First-principles data

Q: What does r²SCAN+rVV10 give for antipolar o-HfO2 (Pbca) with 18.8% In cation substitution compensated by 4.69% vacancies on the O sublattice (stress-free, one quasi-random Hf26In6O61 cell) (remark: not checked against measurements)?
A: The energy referenced to the polar Pca21 structure is -5.6 meV per formula unit.